Computed values

## aluminum nitride (P63mc), ordered P-for-N substitution (1 per 8 N sites), wurtzite structure, neutral Al8N7P cell of symmetry P3m1, in tension along [0001], other stresses relaxed
HSE06 on r²SCAN geometries results
remark: not checked against measurements; earlier instabilities weren't tested
ideal strength in tension, estimated at the strain where the r2SCAN stress peaks: 29.9 GPa